{"compound": "Ba2 Bi1 O6 Sb1", "space_group": "C2/m", "method": "r2SCAN", "crystallographic density Dx [g/cm3]": 7.405, "average nearest-neighbour interatomic distance [Å]": 2.180, "cell parameter a [Å]": 10.47, "unit-cell parameter b [Å]": 6.042, "lattice constant c [Å]": 6.096, "lattice parameter β (conventional cell) [deg]": 125.3}
{"compound": "TiVW4N6", "space_group": "Pm", "system": "O substituting for N (site 4 of 6), 1 in 12", "method": "PBEsol+DMFT", "largest persistent d-electron local moment in the paramagnet [μB]": 0.229, "largest instantaneous d-electron local moment [μB]": 1.749}
{"compound": "Co2 Pt1 Rh1", "space_group": "I-4m2", "method": "optB88-vdW", "magnetic moment [Bohr magnetons per atom]": 1.08}
{"compound": "In2 Ru1", "space_group": "P4/mmm", "system": "neutral antisite In on the Ru sublattice, 24-site supercell, μ_In at the In-rich limit", "method": "PBEsol", "formation energy [eV]": 1.76}
{"compound": "Ag4 Te4 Ti1", "space_group": "I-42m", "system": "substitutional Sb on the Ti site, 1/4 substitution", "method": "PET-MAD-S 1.6 (machine-learned potential)", "substitution energy E_sub [eV]": 3.38}
{"compound": "BaPt2InSn", "space_group": "P21/m", "system": "(010) surface, 9.3 Å film", "method": "PBEsol", "average DOS within approximately ±0.2 eV of the Fermi level [states/eV per atom]": 0.530}
{"compound": "(110) Ni1 Rh8 surface", "space_group": "I4/mmm", "system": "t_film = 16.9 Å", "method": "HSE03", "calculated Eg [eV]": 0.00}
{"compound": "Nb3 S4", "space_group": "P-3m1", "method": "vdW-DF", "calculated Eg [eV]": 0.00, "observed": "Nb3 S4 (P63/m): band gap 0 eV (a metal, no gap)"}
{"compound": "Cd3 Hg1 Mg2 Te6", "space_group": "P3m1", "system": "substitutional In on the Hg site, 1/4 substitution", "method": "HSE06", "remark": "doubtful", "calculated largest energy gap near the Fermi level [eV]": 1.072, "net spin magnetisation per cell [μB]": 0.000, "maximum local spin moment [μB]": 0.000}
{"compound": "Ca1 La3 Pt8", "space_group": "R3m", "system": "neutral antisite La on the Pt sublattice (site 4 of 4), 48-atom supercell", "method": "rev-vdW-DF2", "average DOS within approximately ±0.4 eV of the Fermi level [states/eV per atom]": 0.508}
{"compound": "CdAlSbTe", "space_group": "R3m", "system": "Zn substituting for Cd, 1 in 7", "method": "mBJ", "calculated largest energy gap near the Fermi level [eV]": 1.812, "calculated E_LUMO − E_HOMO [eV]": 1.812}
{"compound": "YAgIn5", "space_group": "P4/mmm", "system": "Zn substituting for In (12-fold site), 1 in 20", "method": "vdW-DF-cx", "remark": "doubtful: it includes the strain energy of another functional's geometry", "substitution energy E_sub [eV]": 0.10}
{"compound": "Cd2 S5 Se1 Zn4", "space_group": "Cm", "system": "neutral antisite Se on the S sublattice (site 4 of 5), relative to the pure elements, supercell of 36 atoms", "method": "MACE-MPA-0 (machine-learned potential)", "formation energy [eV]": 0.09}
{"compound": "Ca2NF (calcium nitride fluoride)", "space_group": "Fd-3m", "method": "LDA", "average ε∞": 4.480, "long-wavelength index of refraction (isotropic average)": 2.117, "double refraction (ne − no)": 0.000}
{"compound": "ordered Mg0.5Zn0.25Hg0.25SiAs2", "space_group": "Pm", "method": "r2SCAN", "formation energy [eV per atom]": -0.19}
{"compound": "Co7 Ge6 Ti4", "space_group": "Im-3m", "system": "substitutional As on the Ge site, 1/12 substitution", "method": "r2SCAN+rVV10", "average DOS within approximately ±0.4 eV of the Fermi level [states/eV per atom]": 0.778}
{"compound": "Hf2ZrSnS8", "space_group": "C2/m", "method": "r2SCAN+rVV10", "remark": "doubtful: the gap is so narrow that the bands may be inverted", "hole conductivity effective mass (directional harmonic mean) [m0]": 0.822}
{"compound": "Al1 Sc2 Y1", "space_group": "P4mm", "system": "substitutional Sn on the Al site, 1/8 substitution", "method": "HSE03", "average DOS within approximately ±0.4 eV of the Fermi level [states/eV per atom]": 0.999}
{"compound": "magnesium aluminium oxide spinel", "method": "r2SCAN", "calculated Eg [eV]": 6.23}
{"compound": "Ga2 Sb1 Y1", "space_group": "P4/mmm", "system": "neutral Y monovacancy, 32-atom supercell", "method": "r2SCAN+D3(BJ)+SOC", "average DOS within approximately ±0.4 eV of the Fermi level [states/eV per atom]": 0.429}
{"compound": "V5Mn6Ge", "space_group": "Cmmm", "system": "(010) surface, 18.1 Å film", "method": "r2SCAN+rVV10", "remark": "doubtful", "average DOS within approximately ±0.2 eV of the Fermi level [states/eV per atom]": 0.477, "spin polarisation in the vicinity of the Fermi level [%]": 12.16, "maximum local spin moment [μB]": 3.556}
{"compound": "ordered Cd0.6Hg0.4Se0.8Te0.2", "space_group": "P1", "system": "substitutional Cu on the Hg site (next to 2 Se and 2 Te), 1/6 substitution", "method": "HSE06", "remark": "doubtful: it includes the strain energy of another functional's geometry", "substitution energy E_sub [eV]": 0.73}
{"compound": "(0001) Ir3 Mo1 surface", "space_group": "P63/mmc", "system": "t_film = 8.7 Å", "method": "optB86b-vdW", "remark": "doubtful: it includes the strain energy of another functional's geometry", "specific surface energy [J m-2]": 2.99}
{"compound": "(100) Bi1 Ti2 surface", "space_group": "I4/mmm", "system": "t_film = 10.2 Å", "method": "r2SCAN", "average DOS within approximately ±0.2 eV of the Fermi level [states/eV per atom]": 1.401}